With r2SCAN+rVV10, we obtain for the reaction O-AlMeCl* + H2O → O-AlCl(OH)* + CH4 (co-reactant's ligand exchange; following O-H* + AlMe2Cl → O-AlMeCl* + CH4; the grafted Al is bonded to two O and one OH of the surface) on hydroxylated monoclinic ZrO₂(001) surface bearing 7.5 bridging OH per nm² (cell area 1.07 nm²) an E_HOMO (slab, vs. vacuum, after reaction, any gas product removed) of -7.26 eV, a slab LUMO energy relative to vacuum after the reaction step (any gaseous product removed) of -3.15 eV and a Δμz per cell (z outward, surface after the step minus surface before, any gaseous product removed) of 0.01 e Å. Calculations on the etch step SF4(g) → F (on 2 Zn) + SF3 (on 1 O) (SF4 breaking its S-F bond) on clean wurtzite ZnO(101̄0) surface (cell area 1.34 nm²) with r2SCAN+rVV10 yield a slab HOMO energy vs. vacuum before the reaction step of -5.91 eV, a vacuum-aligned LUMO level of the starting slab of -4.68 eV and a change in outward dipole moment per cell from the initial surface to the adsorbed products of -0.34 e Å. With r2SCAN+rVV10, we obtain for the etch step (*Ge)(*Si)GeH2 + H(g) → (*Si)GeH3 + *Ge• (H• breaking the Ge-Ge back bond; once the site has reacted with 1 H2) on Si₀.₅Ge₀.₅(100)-(2×1):H (one H per dimer atom) (at a site with one Ge that starts bonded to H at 1.53, H at 1.54, Si at 2.39 and Ge at 2.43 Å, whose 2.43 Å bond breaks, 1.22 nm² cell) (remark: its k-points omit Γ, so the gap may be too wide; one random arrangement of the alloy) a slab HOMO energy vs. vacuum before the reaction step of -5.07 eV and a vacuum-aligned LUMO level of the starting slab of -3.31 eV. Calculations on the etch step (*C)SiH3 → *CH + SiH2(g) (SiH2 leaving; once the site has reacted with 2 H2) on 4H-SiC(0001) surface with each topmost Si atom terminated by one H atom (cell area 0.98 nm²) with r2SCAN+rVV10 (remark: may include the relief of strain in an etched pit; on the hexagonally stacked one of this polytype's two terraces) yield a highest occupied eigenvalue of the reacted slab, referenced to the vacuum level, with no gas-phase products present of -6.03 eV, a lowest unoccupied energy level of the slab relative to vacuum after the reaction step and removal of any gaseous product of -3.24 eV and an outward surface dipole change per cell from before to after the step, with any gas-phase product removed of 0.01 e Å. Calculations on the reaction O-Zr(NEtMe)3* + H2O + H2O → O-Zr(NEtMe)2(OH)* + HNEtMe + H2O (co-reactant's ligand exchange; following O-H* + Zr(NEtMe)4 → O-Zr(NEtMe)3* + HNEtMe; the grafted Zr is bonded to one O and one OH of the surface) on α-cristobalite SiO2(101) with 4.9 single silanols per nm² (1.63 nm² cell) with r2SCAN+rVV10 yield a slab HOMO energy vs. vacuum before reaction of -4.76 eV and an E_LUMO − E_vac of the slab before reaction of -1.18 eV. With r2SCAN+rVV10, we obtain for the reaction Si-H* + Si(OEt)4 → Si-OEt* + SiH(OEt)3 (ligand's swap with surface hydrogen) on H-terminated Si(100)-(2×1) with one H per dimer atom (cell area 1.18 nm²) (remark: its k-points omit Γ, so the gap may be too wide) a slab HOMO energy vs. vacuum before reaction of -5.26 eV, an E_LUMO − E_vac of the slab before reaction of -3.56 eV and an E_HOMO (slab, vs. vacuum, after reaction, any gas product removed) of -4.99 eV. With r2SCAN+rVV10, we obtain for the reaction O-H* + Zr(NMe2)4 → O-Zr(NMe2)3* + HNMe2 (first ligand exchange) on amorphous InGaZnO₄ surface with 6.9 OH groups per square nanometer (cell area 1.16 nm²) (remark: one patch of a glass that a learned potential made) a slab HOMO energy vs. vacuum before reaction of -5.86 eV, an E_LUMO − E_vac of the slab before reaction of -4.00 eV, an E_HOMO (slab, vs. vacuum, after reaction, any gas product removed) of -4.76 eV and a slab LUMO energy relative to vacuum after the reaction step (any gaseous product removed) of -4.07 eV.